1. Mg$_5$ZnO$_6$ (C2/m, No. 12): r2SCAN for the defects, against the other code's G0W0 band edges p-type pinning level above the G0W0 valence band edge 0.95 eV, E$_{CBM}$(G0W0) − E$_F$ at the n-type doping limit 1.81 eV
2. Zr$_3$SiO$_8$ (I$\bar{4}$2m, No. 121): r2SCAN for the defects, against the other code's G0W0 band edges p-type pinning level above the G0W0 valence band edge 1.77 eV, E$_{CBM}$(G0W0) − E$_F$ at the n-type doping limit 0.44 eV
3. Ag$_3$NSeO$_3$ (R3c, No. 161): r2SCAN for the defects, against the other code's G0W0 band edges p-type pinning level above the G0W0 valence band edge 2.37 eV, E$_{CBM}$(G0W0) − E$_F$ at the n-type doping limit 1.32 eV
4. Y2O2(O2) (C2/m): r2SCAN for the defects, against the other code's G0W0 band edges p-type pinning level above the G0W0 valence band edge 0.69 eV, E$_{CBM}$(G0W0) − E$_F$ at the n-type doping limit 3.22 eV
5. ordered Mg$_{0.5}$Zn$_{0.5}$O (P3m1, No. 156): r2SCAN for the defects, against the other code's G0W0 band edges p-type pinning level above the G0W0 valence band edge 0.91 eV, E$_{CBM}$(G0W0) − E$_F$ at the n-type doping limit -1.01 eV
6. Ba$_2$P$_2$Se$_6$ (P2$_1$/c, No. 14): r2SCAN for the defects, against the other code's G0W0 band edges p-type pinning level above the G0W0 valence band edge 0.56 eV, E$_{CBM}$(G0W0) − E$_F$ at the n-type doping limit 0.60 eV
7. Ca$_2$BiO$_2$(AsO$_4$) (Cmc2$_1$, No. 36): r2SCAN for the defects, against the other code's G0W0 band edges p-type pinning level above the G0W0 valence band edge 1.48 eV, E$_{CBM}$(G0W0) − E$_F$ at the n-type doping limit 1.28 eV
8. clinohedrite (CaZnSiO$_4$·H$_2$O): r2SCAN for the defects, against the other code's G0W0 band edges p-type pinning level above the G0W0 valence band edge 2.67 eV, E$_{CBM}$(G0W0) − E$_F$ at the n-type doping limit 1.69 eV
9. α-Ga4GeO8 (C2/m): r2SCAN+rVV10 for the defects, against the other code's G0W0 band edges p-type pinning level above the G0W0 valence band edge 2.73 eV
10. LaYO$_2$(O$_2$) (Cm, No. 8): r2SCAN for the defects, against the other code's G0W0 band edges p-type pinning level above the G0W0 valence band edge 0.67 eV